At the r2SCAN meta-GGA level, L21 Pd2HfSn(1 1 0) surface (Pd2HfSn termination above Pd2HfSn) shows a direction-averaged surface stress (tensile positive) of 2.5 N/m.
According to r2SCAN meta-GGA, Hf8C4N(0001) surface [R-3m, No. 166] (a half-occupied layer of N termination above 4 Hf) has a direction-averaged surface stress (tensile positive) of 1.5 N/m.